{"compound": "β-Si3N4(0001) with 6.0 Si-H and 6.0 NH per nm²", "system": "reaction BuSH → SBu* + H* (by S-H scission, opening one of the surface's Si-N bonds; BuSH = butanethiol), 1.50 nm² cell, gas at 10 Pa", "method": "transition-state theory on optB88-vdW//r2SCAN+rVV10", "remark": "r2SCAN+rVV10 missed its lab check on sticking probabilities; a lower path may exist; the product can fall back, so it assumes a further step that takes 1 s; with estimated vibrations", "log10 of the net turnover frequency in s⁻¹ at 150 °C, neglecting competing reactions": -20.6, "log10 of the net turnover frequency in s⁻¹ at 250 °C, neglecting competing reactions": -19.3, "log10 of the net turnover frequency in s⁻¹ at 350 °C, neglecting competing reactions": -18.5, "log10 of the net turnover frequency in s⁻¹ at 450 °C, neglecting competing reactions": -17.8}
{"compound": "amorphous SiO2 with 4.1 OH/nm²", "system": "reaction O-H* + Hf(NMe2)4 → O-Hf(NMe2)3* + HNMe2 (Hf(NMe2)4 = tetrakis(dimethylamido)hafnium) at a full inhibitor layer of (3-aminopropyl)triethoxysilane (bound by APTES + H* → SiC7H18NO2* + C2H6O; 1.4 per nm²), less one molecule per cell,, 1.45 nm² periodic slab, gas held at 10 Pa", "method": "transition-state theory on optB88-vdW//r2SCAN+rVV10", "remark": "not checked against measurements; from a constrained structure, not a true saddle; one patch of a glass that a learned potential made; the slab has a lower form; with estimated vibrations", "log10 of the net turnover frequency in s⁻¹ at 150 °C, neglecting competing reactions": 4.1, "log10 of the net turnover frequency in s⁻¹ at 250 °C, neglecting competing reactions": 4.1, "log10 of the net turnover frequency in s⁻¹ at 350 °C, neglecting competing reactions": 4.0}
{"compound": "bare copper(111)", "system": "reaction Hf(NMe2)4 → C8H23HfN4* + H* (by C-H scission; Hf(NMe2)4 = tetrakis(dimethylamido)hafnium) at a full inhibitor layer of 3-hexyne (bound by hexyne → C6H9* + ½ H2; 2.7 per nm²), 1.48 nm² periodic slab, gas held at 10 Pa", "method": "transition-state theory on r2SCAN+rVV10", "remark": "not checked against measurements; a product has no bond to the surface, and might desorb; an unconfirmed saddle; assumes that the H is carried off; the inhibitors move aside, over an unknown barrier; with estimated vibrations", "log10 of the net turnover frequency in s⁻¹ at 150 °C, neglecting competing reactions": -15.7, "log10 of the net turnover frequency in s⁻¹ at 250 °C, neglecting competing reactions": -13.8, "log10 of the net turnover frequency in s⁻¹ at 350 °C, neglecting competing reactions": -12.4}
{"compound": "amorphous HfO2 with 6.7 OH per nm²", "system": "reaction [C6H6N]* + Hf(OtBu)4 → OtBu* + [C6H6N]Hf(OtBu)3 (Hf(OtBu)4 = tetrakis(tert-butoxo)hafnium) at a full inhibitor layer of aniline (bound by aniline + OH* → C6H6N* + H2O; 4.2 per nm²), less one molecule per cell,, 1.19 nm² cell, gas at 10 Pa", "method": "transition-state theory on r2SCAN+rVV10", "remark": "not checked against measurements; an unconfirmed saddle; crowded by its periodic images; one patch of a glass that a learned potential made; with estimated vibrations", "log10 of the net turnover frequency in s⁻¹ at 150 °C, neglecting competing reactions": -14.7, "log10 of the net turnover frequency in s⁻¹ at 250 °C, neglecting competing reactions": -13.1, "log10 of the net turnover frequency in s⁻¹ at 350 °C, neglecting competing reactions": -11.9}
{"compound": "amorphous Al2O3 with 7.2 OH/nm²", "system": "reaction O-H* + PH2(tBu) → O-PH(tBu)* + H2 (PH2(tBu) = (tert-butyl)phosphine), 1.11 nm² periodic slab, gas held at 10 Pa", "method": "transition-state theory on optB88-vdW//r2SCAN+rVV10", "remark": "r2SCAN+rVV10 missed its lab check on sticking probabilities; a lower path may exist; one patch of a glass that a learned potential made; the slab has a lower form; with estimated vibrations", "log10 of the net turnover frequency in s⁻¹ at 150 °C, neglecting competing reactions": -18.6, "log10 of the net turnover frequency in s⁻¹ at 250 °C, neglecting competing reactions": -15.3, "log10 of the net turnover frequency in s⁻¹ at 350 °C, neglecting competing reactions": -13.0, "log10 of the net turnover frequency in s⁻¹ at 450 °C, neglecting competing reactions": -11.4}
{"compound": "bare TiN(100) slab", "system": "reaction Ru(tmm)(CO)3 → Ru(tmm)(CO)2* + CO* (Ru(tmm)(CO)3 = tricarbonyl(trimethylenemethane)ruthenium) at a full inhibitor layer of benzenethiol (bound by PhSH → C6H5S* + ½ H2; 2.8 per nm²), less one molecule per cell,, 1.78 nm² periodic slab, gas held at 10 Pa", "method": "transition-state theory on optB88-vdW//r2SCAN+rVV10", "remark": "not checked against measurements; a spectator ligand has slipped on or left its metal; an unconfirmed saddle; its electronic state is in doubt; the product can fall back, so it assumes a further step that takes 1 s; with estimated vibrations", "log10 of the net turnover frequency in s⁻¹ at 150 °C, neglecting competing reactions": -5.7, "log10 of the net turnover frequency in s⁻¹ at 250 °C, neglecting competing reactions": -5.2, "log10 of the net turnover frequency in s⁻¹ at 350 °C, neglecting competing reactions": -6.1}
{"compound": "bare ruthenium(0001)", "system": "reaction Ru(C6H6)(chd) → Ru(chd)* + C6H6* (Ru(C6H6)(chd) = (benzene)(1,3-cyclohexadiene)ruthenium) at a full inhibitor layer of aniline (bound by aniline → C6H6N* + ½ H2; 1.9 per nm²), 1.57 nm² periodic slab, gas held at 10 Pa", "method": "transition-state theory on r2SCAN+rVV10", "remark": "not checked against measurements; a spectator ligand has slipped on or left its metal; from a constrained structure, not a true saddle; the inhibitors move aside, over an unknown barrier; the product can fall back, so it assumes a further step that takes 1 s; the top may be a constrained point on the way into the layer; with estimated vibrations", "log10 of the net turnover frequency in s⁻¹ at 150 °C, neglecting competing reactions": -3.3, "log10 of the net turnover frequency in s⁻¹ at 250 °C, neglecting competing reactions": -3.7, "log10 of the net turnover frequency in s⁻¹ at 350 °C, neglecting competing reactions": -5.3}
{"compound": "Cu2O(100) with 5.6 bridging OH/nm² (model of native copper oxide)", "system": "reaction Ru(EtCp)2 → C14H17Ru* + H* (by C-H scission, and then H2O leaves to the gas; Ru(EtCp)2 = bis(ethylcyclopentadienyl)ruthenium) at a full inhibitor layer of bis(dimethylamino)dimethylsilane (bound by SiMe2(NMe2)2 + H* → SiC4H12N* + C2H7N; 1.4 per nm²), less one molecule per cell,, 1.43 nm² periodic slab, gas held at 10 Pa", "method": "transition-state theory on optB88-vdW//r2SCAN+rVV10", "remark": "not checked against measurements; with estimated vibrations", "log10 of the net turnover frequency in s⁻¹ at 150 °C, neglecting competing reactions": -5.3, "log10 of the net turnover frequency in s⁻¹ at 250 °C, neglecting competing reactions": -3.0, "log10 of the net turnover frequency in s⁻¹ at 350 °C, neglecting competing reactions": -2.6}